Benchmark for metastudtite UO2(O2)·2H2O

### Density
| source | value | notes |
|---|---|---|
| lab | 4.66 g/cm³ | orthorhombic |
| r2SCAN+rVV10 | 4.72 g/cm³ | calculated |

### Formation energy
| source | value | notes |
|---|---|---|
| lab | -1825 kJ/mol for UO4(H2O)2, or -1.72 eV/atom | formation enthalpy, 298.15 K |
| lab | -1784 kJ/mol for UO4(H2O)2, or -1.6809 eV/atom | formation enthalpy, 298.15 K, calorimetry and vapour pressure |
| r2SCAN+rVV10 | -1.728 eV/atom | calculated |